Calculated properties

an O vacancy with added F near the interface of amorphous Al2O3 on bixbyite In2O3(001), 2.4 Å into the bixbyite In2O3 from interface 1 / HSE (remark: one site in one model; not checked against measurements) / binding energy (positive if bound) relative to interstitial F 7.2 Å into the bixbyite In2O3 (Fermi level at the VBM of bixbyite In2O3) 3.10 eV